Crystal & Space group & System & Method & Remark & Substitution energy [eV] \\
\hline
α-As$_{2}$Te$_{3}$ & C2/m & Ga$_\text{Te}$ defect (site 1 of 3), 1/18 substitution & rev-vdW-DF2 & doubtful & 0.9 \\
Co$_{2}$Ta$_{9}$S$_{6}$ & P$\bar{6}$2m & Ni$_\text{Co}$ defect, 1/4 substitution & MACE-MPA-0 (machine-learned potential) & - & 0.0 \\
Sc$_{4}$Te$_{4}$Se & C2/m & Br$_\text{Te}$ defect (5-fold site), 1/12 substitution & MACE-MPA-0 (machine-learned potential) & - & 0.0 \\
Al$_{9}$Cu$_{2}$Pt$_{4}$ & P3m1 & In$_\text{Al}$ defect (site 6 of 9), 1/27 substitution & HSE & - & 0.7 \\
Zn$_{5}$Hg$_{3}$Te$_{8}$ & Cm & Al$_\text{Zn}$ defect (site 3 of 4), 1/10 substitution & TM & doubtful: it includes the strain energy of another functional's geometry & 0.8 \\
GaInHf$_{4}$N$_{2}$ & P$\bar{6}$m2 & C$_\text{N}$ defect, 1/8 substitution & LDA & doubtful: it includes the strain energy of another functional's geometry & 1.9 \\
L12 Rh$_{3}$V & - & Sb$_\text{Rh}$ defect, 1/24 substitution & r²SCAN & - & 0.2 \\
alpha′-Ga$_{2}$S$_{3}$ & Cc & Ta$_\text{Ga}$ defect (site 2 of 2), 1/12 substitution & mBEEF & doubtful: it includes the strain energy of another functional's geometry & 1.5 \\
stannite ZnCu$_{2}$GeTe$_{4}$ & - & Pb$_\text{Cu}$ defect, 1/8 substitution & GGA-PBEsol & - & 1.2 \\
HfCoSi & Pnma & Bi substituting for Co, 1 in 8 & SOGGA11 & - & 3.6 \\
ZnIr$_{2}$Zr & Fm$\bar{3}$m & Ru$_\text{Ir}$ defect, 1/16 substitution & PET-MAD-S 1.6 (machine-learned potential) & - & 0.3 \\
YScB4 & P6/mmm & Hf substituting for Y, 1 in 9 & r²SCAN+rVV10 & - & -0.9 \\
InCoSc$_{3}$ & P6$_{3}$/mmc & Rh$_\text{Co}$ defect, 1/6 substitution & LDA & doubtful: it includes the strain energy of another functional's geometry & -0.6 \\
monoclinic WP$_{2}$ & - & Al$_\text{W}$ defect, 1/12 substitution & r²SCAN & - & 1.5 \\
TiZr$_{2}$HfN$_{4}$ & P4mm & Mo$_\text{Zr}$ defect (site 1 of 2), 1/8 substitution & SevenNet-0 (machine-learned potential) & - & 3.1 \\
Sn$_{3}$Ge$_{2}$ & F222 & Si$_\text{Sn}$ defect (site 2 of 3), 1/18 substitution & r²SCAN+SOC & doubtful: it includes the strain energy of another functional's geometry & 0.2 \\